[r²SCAN] ordered Ta0.5Nb0.5TiSi2 [Pmmm], at p = 2.5 GPa: D(E) averaged from about 0.2 eV below to about 0.2 eV above EF = 0.481 states/eV per atom